Calculated properties

DD-PBE0 on HSE06 geometries run on diamond cubic Si in Fd-3m, Ga on Si's site next to interstitial Ni, charge 0, spin 1/2, about Cs symmetry, nucleus: Ni with 5 Si at 2.31 to 2.36 Å and 1 Ga at 2.37 Å, part of the defect and with the most spin (remark: transition-metal guests' couplings missed their lab check; much of the isotropic part may be the PAW potential's error; the orbital term is left out, and may be large) finished: isotropic ⁶¹Ni hyperfine coupling a = 34.8 MHz